Calculated properties

Q: What does ωB97X-D3(BJ) give for gaseous Mg(allyl)2⁻ (doublet, rearranged, anion of: bis(allyl)magnesium)?
A: The Hirshfeld atomic charge of Mg is 0.09 e and the Mg Hirshfeld spin population is 0.80.